Computed values

1. cubic Cu (copper) [#225], interstitial B paired with interstitial N, supercell: 108 sites, separation: 4.35 Å, shared host neighbors: none, Cu neighbors: 6 for B, 6 for N: RPBE on rescaled r²SCAN geometries (remark: not checked against measurements; the lone B has another site of nearly the same energy; may not be converged with the k-mesh) E_b (positive if bound) 0.025 eV
2. transition state of the gas-phase abstraction Ir(acac)(cod) + OH → Ir(cyclo[CH2CH2CHCHCH2CHCHCH])(acac) + H2O, doublet path; acac: acetylacetonate, cod: 1,5-cyclooctadiene: ωB97X-D3(BJ) magnitude of the imaginary vibrational frequency 672 cm⁻¹, Hirshfeld fragment charge (first reactant) 0.12 e, total spin population on the atoms of the first reactant 0.32
3. N-adsorbed Si-terminated CoSi2(100) surface of the fluorite phase, 1 N atom per cell, surface area per cell: 113 Å²: r²SCAN (remark: not checked against measurements; the bare face reconstructs in this cell; includes a change of the whole surface's reconstruction) fraction of reflected electrons with conserved in-plane wavevector 0.61, fraction of electron reflection that is interband 0.30
4. Rh2 cluster on Ru(0001), most stable flat-lying geometry: r²SCAN+rVV10 shortest Rh-Rh distance in the cluster 2.60 Å, d_min to surface Ru 2.42 Å, net Bader charge of the cluster -0.33 e, Hirshfeld net spin population N↑ − N↓ of the cluster 0.0 μ_B, cluster–substrate binding energy excluding the relaxation of the detached cluster (positive = bound) 8.09 eV
5. orthorhombic Ni2Si (dinickel silicide) [#62], (111) surface plane, outer planes as cut: Si/Si/Ni/Ni at depths of 0.0/0.2/0.8/0.9 Å, axes: 5.0 × 3.7 × 7.0 Å: rev-vdW-DF2 (remark: not checked against measurements) surface energy γ (at mid-range chemical potentials) 2.3 J m-2, surface energy γ (Si-poor limit) 2.4 J m-2, surface energy γ (Si-rich limit) 2.2 J m-2
6. pristine TiN(100), reaction Hf(NMe2)4 → C8H23HfN4* + H* (by C-H scission, on the surface's metal atoms; Hf(NMe2)4 = tetrakis(dimethylamido)hafnium) at a full inhibitor layer of 3-hexyne (bound by hexyne → C6H9* + ½ H2; 2.8 per nm²), 1.78 nm² slab cell, gas phase at 10 Pa: transition-state theory on r²SCAN+rVV10 (remark: not checked against measurements; from a constrained structure, not a true saddle; with estimated vibrations) log10 of the reactive sticking coefficient at 250 °C -20.9
7. Si-C bond breaking in the Si(OH)3-C(SiH3)3 model cluster for SiC or SiCO (etch species: OH⁻, solvent: water), with 3 extra explicit water molecules and 1 M etchant, via an associative route: ωB97M-V/SMD//B3LYP-D4 (remark: this method missed its lab check) free energy of the pre-reaction complex with respect to the isolated reactants at 25 °C -19.4 kJ/mol, activation free energy from the separated reactants to the first transition state (Si–O bond formation) at 25 °C 37.0 kJ/mol, ΔG_IM relative to the sum of the isolated reactants (adduct intermediate, T = 25 °C) 13.8 kJ/mol, G_rel(TS2) at 25 °C (Si–C bond rupture and H transfer, separated reactants = 0) 44.0 kJ/mol, ΔG_PC relative to isolated reactants (T = 25 °C) -82.3 kJ/mol
8. bond cleavage in CH3C(CH2)CH3* yielding CH3C(CH2)CH2* + H* on ε-TaN(10-11) terminated by N atoms: optB88-vdW//rev-vdW-DF2 (remark: not checked against measurements) ΔE_r (each adsorbed species calculated separately) -0.63 eV
9. surface reaction AlH(CH3)* → Al(CH3)* + H* on the Al-terminated γ-TiAl(110) surface: rev-vdW-DF2 (remark: this method puts whole depositions too far uphill) ΔE_r (each adsorbed species calculated separately) -0.55 eV
10. surface decomposition of SiI2N(CH3)2* to SiIN(CH3)2* + I* on the Si termination of tetragonal-phase WSi2(112): optB88-vdW//rev-vdW-DF2 (remark: not checked against measurements) ΔE_r (each adsorbed species calculated separately) -0.28 eV
11. InGaZnO4 in the amorphous state, O atom (bonded to 2 Ga and 2 Zn; 3.48 Å from the defect) at an O vacancy (charge 0; the missing O was bonded to 2 In, 1 Ga and 1 Zn; nearest metals In at 1.9 Å, Zn at 2.0 Å, Ga at 2.0 Å, In at 2.1 Å and Zn at 3.3 Å): HSE06 on r²SCAN geometries (remark: such values missed their lab check; a learned potential made the glass; the sign means little, as η is near 1) NQCC C_Q for ¹⁷O -3.71 MHz
12. amorphous In-Ga-Zn oxide (In:Ga:Zn = 3:1:1), In atom (bonded to 5 O; to 6 O without the defect; 2.66 Å from the defect) (the higher in shift of 2 such) at an O vacancy (charge +2; the missing O was bonded to 4 In; nearest metals In at 2.4 Å, Ga at 2.4 Å, In at 2.6 Å, In at 2.7 Å and In at 2.7 Å): r²SCAN (remark: not checked against measurements; a learned potential made the glass; the structure isn't a minimum in HSE06; without the cell's charged background, about 0.2 eV higher per unit of positive charge; with the core hole its sign may differ) In 1s XPS binding energy shift (initial-state approximation) referenced to the mean of all In sites in the defect-free film 0.65 eV, In 1s binding energy shift in the initial-state approximation, relative to the same atom without the defect 0.41 eV
13. cubic SiC (carborundum) [#216], (110) antiphase boundary, with in-plane displacement from the ideal configuration, n-type, carrier density 10×10²⁰ cm⁻³: r²SCAN (remark: not checked against measurements) fault energy per unit area 2275 mJ/m²
14. tetragonal LaSi2 (lanthanum disilicide) [#141], substitutional Si (Si_La) in the off-centre configuration: r²SCAN + dilute-defect thermodynamics (remark: not checked against measurements) low-T effective defect formation energy, E_f^eff, for the on-stoichiometry crystal 1.52 eV
15. In-Ga-Zn oxide (amorphous, 2:1:1 metal atomic ratio), Zn atom (bonded to 4 O at 1.87 to 2.30 Å), quenched structure 6, no defects: LAK on r²SCAN geometries (remark: such values missed their lab check; a learned potential made the glass; the sign means little, as η is near 1) ⁶⁷Zn NQCC (C_Q) -38.1 MHz
16. rutile titania [#136], Y-for-Ti substitution (Y_Ti): DD-RSH-CAM shortest Y–O bond length, q = +1 2.12 Å, Y dopant offset from the lattice site at q = +1 0.37 Å, shortest Y–O bond length, q = -1 2.17 Å, Y dopant offset from the lattice site at q = -1 0.08 Å
17. decomposition of chemisorbed or physisorbed (CH3)2NNH2 to surface-bound CH3N(CH3)NH and H on Hf/N-terminated HfN(100): RPBE//rev-vdW-DF2 (remark: the program warned about an electronic state; the barrier may be too low, as DFT didn't follow the whole path) activation energy from the adsorbed reactant 0.66 eV, transition-state energy relative to the gas-phase reactant 0.37 eV
18. W⁻ production from gas-phase WS by electron attachment with S atom loss: B2GP-PLYP-D3(BJ)//ωB97X-D3(BJ) (remark: not checked against measurements; includes a large, rough spin-orbit shift; a ground state's spin is unsure; spin-contaminated) E_th (thermochemical, 0 K) 4.35 eV
19. gas-phase reaction Si(CH3)3(N(CH3)2) + Si(O)(OSiH3)2 → Si(CH3)3(OSi(OSiH3)2(N(CH3)2)), second reactant: a molecular model of a silanone, which is an Si=O; surface modeled: silica: r²SCAN-D4//ωB97X-D3(BJ) (remark: not checked against measurements) molar reaction enthalpy Δ_rH at T = 298 K -331.7 kJ/mol
20. MgO (magnesia), B-for-Mg substitution adjacent to a N-for-O substitution (B_Mg–N_O), lowest-energy structure taken separately for each charge: r²SCAN (remark: not checked against measurements) lowest principal value of the elastic dipole tensor for q = -2, E_F = E_VBM (positive = expansive) 10.2 eV, median eigenvalue of P_ij for q = -2 and E_F = E_v (positive = lattice expansion) 19.2 eV, P_max(q = -2, E_F = E_VBM), largest eigenvalue of the elastic dipole tensor (positive = expansion) 19.2 eV
21. SF6 adsorbed on freestanding graphene, adsorbed without dissociation, 0.77/nm²: rev-vdW-DF2//r²SCAN+rVV10 (remark: not checked against measurements) E_ad (negative values indicate attraction to the surface) -0.20 eV
22. H3PO4 attack on a Si(OH)3-OSiH3 cluster representing SiO2 with Si–O bond rupture in aqueous medium, with 3 extra explicit water molecules and 1 M etchant, via an associative route: DLPNO-CCSD(T)/CBS//B3LYP-D4 plus ωB97M-V/SMD solvation (remark: this method missed its lab check) free energy of activation ΔG_act (25 °C, max. rise from reactants or any prior minimum) 77.3 kJ/mol, log10 of the per-bond transition state theory rate in s⁻¹ at 25 °C in 1 M etchant -0.8
23. aqueous [TiO(C2H4NO2)(OH)2(H2O)]⁻, octahedral, singlet, ligand bound by 1 amine N and 1 carboxyl O; ligand, in any protonation state: glycinate: B3LYP-D4/C-PCM with 12 explicit outer waters number of hydrogen bonds accepted from outer-sphere water molecules 7
24. single gas-phase pair of neutral O and Cu atoms, lowest state found, classical two-body scattering using the repulsive portion of V(R), COM collision energy: scalar-relativistic ωB97M-V (remark: not checked against measurements) elastic momentum-transfer cross section Q_m at 100 eV 2.13 Å², elastic momentum-transfer cross section Q_m at 300 eV 1.22 Å², elastic momentum-transfer cross section Q_m at 1000 eV 0.605 Å², elastic momentum-transfer cross section Q_m at 3000 eV 0.271 Å²